Task: estimate the r2SCAN+rVV10 result for La2MnInSe5 in Cmc21 (remark: has imaginary modes; may be too low, without LO-TO splitting).
Answer: ω_max 224 cm-1

Q: What does r2SCAN+rVV10 give for BiAlBr6 in P-1?
A: The ω_max is 442 cm-1, the highest zone-centre LO frequency is 442 cm-1, the average phonon wavenumber is 128 cm-1, the Debye temperature from the mean phonon frequency is 246 K, the maximum phonon gap is 151 cm-1 and the energy of zero-point lattice vibrations is 23.9 meV/atom.

Q: What does r2SCAN give for orthorhombic SmO2H2Cl in No. 62?
A: The ω_max is 3734 cm-1, the highest zone-centre LO frequency is 3734 cm-1, the average phonon wavenumber is 731 cm-1, the Debye temperature from the mean phonon frequency is 1402 K, the maximum phonon gap is 2854 cm-1 and the energy of zero-point lattice vibrations is 135.9 meV/atom.

Task: estimate the r2SCAN+rVV10 result for monoclinic Al4P6S18 in No. 5.
Answer: ω_max 639 cm-1, average phonon wavenumber 293 cm-1, Debye temperature from the mean phonon frequency 562 K, maximum phonon gap 54 cm-1, energy of zero-point lattice vibrations 54.5 meV/atom and specific isochoric heat capacity cv at T = 298 K 0.664 J/g·K

Q: What does r2SCAN give for orthorhombic Ir2SrB2 in No. 70?
A: The ω_max is 796 cm-1, the average phonon wavenumber is 298 cm-1, the Debye temperature from the mean phonon frequency is 572 K, the maximum phonon gap is 141 cm-1, the energy of zero-point lattice vibrations is 55.4 meV/atom and the specific isochoric heat capacity cv at T = 298 K is 0.205 J/g·K.

Q: What does r2SCAN give for tetragonal Cr5B3 in No. 140?
A: The ω_max is 766 cm-1, the average phonon wavenumber is 395 cm-1, the Debye temperature from the mean phonon frequency is 758 K, the maximum phonon gap is 96 cm-1, the energy of zero-point lattice vibrations is 73.5 meV/atom and the specific isochoric heat capacity cv at T = 298 K is 0.501 J/g·K.

Task: estimate the r2SCAN+rVV10 result for orthorhombic InScTe3 in No. 36.
Answer: ω_max 241 cm-1, highest zone-centre LO frequency 241 cm-1, average phonon wavenumber 117 cm-1, Debye temperature from the mean phonon frequency 225 K, maximum phonon gap 14 cm-1 and energy of zero-point lattice vibrations 21.8 meV/atom

Task: estimate the r2SCAN result for orthorhombic NpNa3O4 in No. 69.
Answer: ω_max 721 cm-1, highest zone-centre LO frequency 721 cm-1, average phonon wavenumber 278 cm-1, Debye temperature from the mean phonon frequency 533 K, maximum phonon gap 26 cm-1 and energy of zero-point lattice vibrations 51.7 meV/atom